DFT results

[HSE06-D3(BJ)//r²SCAN+rVV10] a-HfO2 (6.7 OH/nm²), reaction O-H* + HfCp2Me2 → O-Hf(C5H5)2Me* + CH4 (HfCp2Me2 = bis(cyclopentadienyl)dimethylhafnium) at a full inhibitor layer of acetylacetone (enol) (bound by Hacac + OH* → C5H7O2* + H2O; 3.3 per nm²), cell footprint 1.19 nm² (remark: not checked against measurements; a surface atom is drawn up, over an unknown barrier; an unconfirmed saddle; one patch of a glass that a learned potential made): ΔETS (vs. separated reactants) = 1.78 eV, activation energy from the adsorbed state = 2.47 eV, ETS(inhibited) − ETS(uninhibited), each at its best site = 2.25 eV
[PBE0-D3(BJ) on r²SCAN+rVV10 geometries] non-crystalline SiCN hydrogenated to 39 at.% H (cell formula Si36N22C28H54), reaction Si-C + H2 → Si-H + H-C of one molecule with one Si-C bond, avg. over 3 typical bond sites (remark: barely checked against measurements; the glass is a bond-switching model; probably about 0.2 eV too low, to judge by coupled cluster on molecules): transition state energy ETS (referenced to the free gas and pristine glass) = 3.22 eV, Ea (from the molecule's lowest state next to the bond) = 3.30 eV
[optB88-vdW//r²SCAN+rVV10] a-Ta2O5 (4.7 OH/nm²), reaction O-H* + Ru(tmm)(CO)3 → O-Ru(CO)3(tmm·H)* (Ru(tmm)(CO)3 = tricarbonyl(trimethylenemethane)ruthenium) at a full inhibitor layer of butanethiol (bound by BuSH + OH* → C4H9S* + H2O; 3.1 per nm²), less one molecule per cell,, cell footprint 1.27 nm² (remark: not checked against measurements; an unconfirmed saddle; one patch of a glass that a learned potential made; the slab has a lower form): ΔETS (vs. separated reactants) = -0.26 eV, activation energy from the adsorbed state = 0.99 eV, ETS(inhibited) − ETS(uninhibited), each at its best site = -0.33 eV
[HSE06-D3(BJ)//r²SCAN+rVV10] Si(100)-(2×1) with H-Si-Si-H surface dimers (one H per dimer atom), reaction Si-H* + MoO2Cl2 → Si-Cl* + MoHO2Cl, cell footprint 1.18 nm² (remark: r2SCAN+rVV10 missed its lab check on barriers): ΔETS (vs. separated reactants) = 0.31 eV
[HSE06-D3(BJ)//r²SCAN+rVV10] a-Al2O3 (7.2 OH/nm²), reaction O-[C4H12NSi]* + MoO2Cl2 → O-MoOCl2(O[C4H12NSi])* at a full inhibitor layer of bis(dimethylamino)dimethylsilane (bound by SiMe2(NMe2)2 + H* → SiC4H12N* + C2H7N; 1.8 per nm²), less one molecule per cell,, cell footprint 1.11 nm² (remark: not checked against measurements; an unconfirmed saddle; one patch of a glass that a learned potential made; other bonds change too; the slab has a lower form): ΔETS (vs. separated reactants) = -0.26 eV, activation energy from the adsorbed state = 1.29 eV
[r²SCAN+rVV10] Ru(0001) (clean surface), reaction SiH3(NiPr2) → SiH3* + NiPr2* (SiH3(NiPr2) = (diisopropylamino)silane) at a full inhibitor layer of butanethiol (bound by BuSH → C4H9S* + ½ H2; 5.7 per nm²), less one molecule per cell,, cell footprint 1.57 nm² (remark: not checked against measurements; from a constrained structure, not a true saddle; the inhibitors move aside, over an unknown barrier): ΔETS (vs. separated reactants) = 1.80 eV, activation energy from the adsorbed state = 2.34 eV, ETS(inhibited) − ETS(uninhibited), each at its best site = 4.72 eV
[HSE06-D3(BJ)//r²SCAN+rVV10] a-SiO2 (4.1 OH/nm²), reaction O-[C4H12NSi]* + MoOCl4 → O-MoCl4(O[C4H12NSi])* at a full inhibitor layer of bis(dimethylamino)dimethylsilane (bound by SiMe2(NMe2)2 + H* → SiC4H12N* + C2H7N; 2.1 per nm²), less one molecule per cell,, cell footprint 1.45 nm² (remark: not checked against measurements; its electronic state is in doubt; one patch of a glass that a learned potential made; the reference layer relaxed to a lower form; the slab has a lower form): ΔETS (vs. separated reactants) = 1.83 eV
[PBE0-D3(BJ) on r²SCAN+rVV10 geometries] hydrogenated amorphous silicon carbonitride (SiCN:H) with 21% H (modelled as Si46N32C26H28), reaction Si-C + H2O → Si-OH + H-C of one molecule with one Si-C bond, at one 1.91 Å bond picked for a low product, with the attacked Si bonded to 2 N and 2 C, and the leaving C to 1 H and 3 Si at angles of 84°, 114° and 122° to the bond (remark: barely checked against measurements; the glass is a bond-switching model; this glass's gap and easiest reactions may be those of defects; probably about 0.2 eV too low, to judge by coupled cluster on molecules): transition state energy ETS (referenced to the free gas and pristine glass) = 0.99 eV, Ea (from the molecule's lowest state next to the bond) = 1.63 eV
[optB88-vdW//r²SCAN+rVV10] Mo(110) (clean surface), reaction MoO2Cl2 → MoOCl2* + O* at a full inhibitor layer of phenol (bound by phenol → C6H5O* + ½ H2; 2.6 per nm²), cell footprint 1.54 nm² (remark: not checked against measurements; from a constrained structure, not a true saddle): ΔETS (vs. separated reactants) = -0.56 eV, activation energy from the adsorbed state = 0.12 eV, ETS(inhibited) − ETS(uninhibited), each at its best site = 4.07 eV
[optB88-vdW//r²SCAN+rVV10] pristine TiN(100), reaction HfCl4 → HfCl3* + Cl* at a full inhibitor layer of pyridine (bound by pyridine → C5H4N* + ½ H2; 4.5 per nm²), less one molecule per cell,, cell footprint 1.78 nm² (remark: not checked against measurements; an unconfirmed saddle; other bonds change too): ΔETS (vs. separated reactants) = -0.18 eV, activation energy from the adsorbed state = 0.81 eV, ETS(inhibited) − ETS(uninhibited), each at its best site = 1.66 eV
[optB88-vdW//r²SCAN+rVV10] W(110) (clean surface), reaction Ru(tmm)(CO)3 → C7H5O3Ru* + H* (by C-H scission; Ru(tmm)(CO)3 = tricarbonyl(trimethylenemethane)ruthenium) at a full inhibitor layer of pyridine (bound by pyridine → C5H4N* + ½ H2; 4.7 per nm²), cell footprint 1.48 nm² (remark: not checked against measurements; the inhibitors move aside, over an unknown barrier; the top may be a constrained point on the way into the layer): ΔETS (vs. separated reactants) = 2.30 eV, ETS(inhibited) − ETS(uninhibited), each at its best site = 6.89 eV
[r²SCAN+rVV10] β-Si3N4(0001) (NH2: 6.0 nm⁻², NH: 6.0 nm⁻²), etch step (*N)2(*NH)Si(SH) + HF(g) + H2O(g) → (*N)2(*NH)SiF + H2O(g) + H2S(g) (HF replacing SH, with H2O as the proton's relay), computational cell spanning 1.50 nm² in the surface plane (remark: this method missed its lab check on barriers; a barrierless path may exist; a higher saddle may lie on the way): transition state energy ETS referenced to the free reactants = 0.51 eV, reverse barrier from the adsorbed products = 2.13 eV
[HSE06-D3(BJ)//r²SCAN+rVV10] a-MoO3 surface (4.1 OH nm⁻²) representing the native oxide of molybdenum, reaction Hf(NMe2)4 → Hf(NMe2)3* + NMe2* (Hf(NMe2)4 = tetrakis(dimethylamido)hafnium) at a full inhibitor layer of (dimethylamino)trimethylsilane (bound by SiMe3(NMe2) + H* → SiC3H9* + C2H7N; 2.7 per nm²), cell footprint 1.46 nm² (remark: not checked against measurements; a surface atom is drawn up, over an unknown barrier; from a constrained structure, not a true saddle; one patch of a glass that a learned potential made): ΔETS (vs. separated reactants) = 0.17 eV, activation energy from the adsorbed state = 1.05 eV, ETS(inhibited) − ETS(uninhibited), each at its best site = 0.98 eV
[rev-vdW-DF2//r²SCAN+rVV10] Cu(111) (clean surface), reaction Hf(NMe2)4 → C8H23HfN4* + H* (by C-H scission; Hf(NMe2)4 = tetrakis(dimethylamido)hafnium) at a full inhibitor layer of CF3COOH (bound by CF3COOH → C2O2F3* + ½ H2; 6.1 per nm²), less one molecule per cell,, cell footprint 1.48 nm² (remark: not checked against measurements): ΔETS (vs. separated reactants) = -0.27 eV, activation energy from the adsorbed state = 0.53 eV, ΔE_rxn (separated reactants → adsorbed products) = -1.26 eV
[rev-vdW-DF2 on r²SCAN+rVV10 geometries] Si2N2O in non-crystalline form, reaction Si-O + HF → Si-F + H-O of one molecule with one Si-O bond, avg. over 3 typical bond sites (remark: barely checked against measurements; a learned potential made the glass; probably about 0.2 eV too low, to judge by coupled cluster on molecules; at some sites the attacked bond doesn't fully break; at some sites a higher saddle may lie on the way): transition state energy ETS (referenced to the free gas and pristine glass) = 1.53 eV, Ea (from the molecule's lowest state next to the bond) = 1.59 eV
[PBE0-D3(BJ) on r²SCAN+rVV10 geometries] borophosphosilicate glass with three B and two P to 14 Si (modelled as Si28B6P4O75), reaction P-O + H2 → P-H + H-O of one molecule with one P-O bond, at one 1.56 Å bond picked as typical, with the attacked P bonded to 4 O, and the leaving O to 1 P and 1 Si at an angle of 143° to the bond (remark: barely checked against measurements; the glass is a bond-switching model; other bonds change too; probably about 0.2 eV too low, to judge by coupled cluster on molecules; the highest of 2 saddles; the H passes by way of another atom; a higher saddle may lie on the way): transition state energy ETS (referenced to the free gas and pristine glass) = 2.08 eV, Ea (from the molecule's lowest state next to the bond) = 1.82 eV
[rev-vdW-DF2 on r²SCAN+rVV10 geometries] SrTiO3 in non-crystalline form, reaction Ti-O + H2O → Ti-OH + H-O of one molecule with one Ti-O bond, for cleavage of an individual 1.8 Å Ti–O bond chosen for a low-lying transition state, target Ti bearing 5 O, departing O shared by 1 Ti and 3 Sr at 100°, 100° and 106° to that bond (remark: barely checked against measurements; a learned potential made the glass; other bonds change too; probably about 0.2 eV too low, to judge by coupled cluster on molecules; the search is unsure in glasses with a metal; the attacked bond doesn't fully break; a higher saddle may lie on the way): transition state energy ETS (referenced to the free gas and pristine glass) = -0.36 eV
[r²SCAN on r²SCAN+rVV10 geometries] H-free a-SiO_xC_y with 9 at.% C (cell composition Si42C10O64), reaction Si-O + NH3 → Si-NH2 + H-O of one molecule with one Si-O bond, site selected as typical, Si–O distance 1.61 Å, first shell of 4 O for the attacked Si and 2 Si for the leaving O, Si–O–Si = 129° (remark: barely checked against measurements; the glass is a bond-switching model; probably about 0.2 eV too low, to judge by coupled cluster on molecules; the attacked bond doesn't fully break): transition state energy ETS (referenced to the free gas and pristine glass) = 1.91 eV, Ea (from the molecule's lowest state next to the bond) = 2.17 eV
[r²SCAN on r²SCAN+rVV10 geometries] non-crystalline SiBCN with 8 atom % H (represented by Si28B24N54C8H10), reaction Si-C + H2O → Si-OH + H-C of one molecule with one Si-C bond, one typical bond, r = 1.9 Å, θ(Si–C–X) = 95°/115°/130°, nearest neighbors of attacked Si: 2 N and 2 C, of leaving C: 2 B and 2 Si (remark: barely checked against measurements; the glass is a bond-switching model; other bonds change too; this glass's gap and easiest reactions may be those of defects; probably about 0.2 eV too low, to judge by coupled cluster on molecules; the attacked bond doesn't fully break): transition state energy ETS (referenced to the free gas and pristine glass) = 2.50 eV, Ea (from the molecule's lowest state next to the bond) = 2.57 eV
[PBE0-D3(BJ) on r²SCAN+rVV10 geometries] amorphous Hf2Si2O5N2, reaction Hf-N + H2O → Hf-OH + H-N of one molecule with one Hf-N bond, at one 2.08 Å bond picked for a low transition state and for a low product, with the attacked Hf bonded to 3 N and 2 O, and the leaving N to 1 Si and 2 Hf at angles of 97° and 117° to the bond (remark: barely checked against measurements; a learned potential made the glass; other bonds change too; probably about 0.2 eV too low, to judge by coupled cluster on molecules; the search is unsure in glasses with a metal; the attacked bond doesn't fully break): transition state energy ETS (referenced to the free gas and pristine glass) = -0.57 eV
[rev-vdW-DF2 on r²SCAN+rVV10 geometries] Sc2O3 in non-crystalline form, reaction Sc-O + H2O → Sc-OH + H-O of one molecule with one Sc-O bond, one typical site: 2.31 Å bond, attacked Sc with 7 O neighbors, leaving O with 4 Sc neighbors, angles to the bond 90°, 100° and 132° (remark: barely checked against measurements; a learned potential made the glass; other bonds change too; probably about 0.2 eV too low, to judge by coupled cluster on molecules; the search is unsure in glasses with a metal; a higher saddle may lie on the way): transition state energy ETS (referenced to the free gas and pristine glass) = 1.82 eV
[r²SCAN+rVV10] organosilicate glass (SiCOH) with one methyl group to each Si (modelled as Si22C22O33H66), reaction Si-O + HBr → Si-Br + H-O of one molecule with one Si-O bond, at one 1.63 Å bond picked as typical, with the attacked Si bonded to 3 O and 1 C, and the leaving O to 2 Si at an angle of 148° to the bond (remark: barely checked against measurements; the glass is a bond-switching model; probably about 0.2 eV too low, to judge by coupled cluster on molecules): transition state energy ETS (referenced to the free gas and pristine glass) = 1.20 eV, Ea (from the molecule's lowest state next to the bond) = 1.45 eV
[HSE06-D3(BJ)//r²SCAN+rVV10] hydroxylated monoclinic ZrO2(-111), with 4.5 bridging OH per nm², reaction Ru(tmm)(CO)3 → Ru(tmm)(CO)2* + CO (Ru(tmm)(CO)3 = tricarbonyl(trimethylenemethane)ruthenium) at a full inhibitor layer of (dimethylamino)trimethylsilane (bound by SiMe3(NMe2) + H* → SiC3H9* + C2H7N; 3.0 per nm²), 1.33 nm² cell (remark: not checked against measurements; from a constrained structure, not a true saddle): ΔETS (vs. separated reactants) = 3.45 eV, activation energy from the adsorbed state = 3.95 eV, ETS(inhibited) − ETS(uninhibited), each at its best site = 2.74 eV
[rev-vdW-DF2 on r²SCAN+rVV10 geometries] ZrSiO4 in non-crystalline form, reaction Si-O + H2O → Si-OH + H-O of one molecule with one Si-O bond, for cleavage of an individual 1.67 Å Si–O bond chosen for a low-lying transition state, target Si bearing 4 O, departing O shared by 1 Si and 2 Zr at 98° and 105° to that bond (remark: barely checked against measurements; a learned potential made the glass; probably about 0.2 eV too low, to judge by coupled cluster on molecules; the search is unsure in glasses with a metal): transition state energy ETS (referenced to the free gas and pristine glass) = 0.08 eV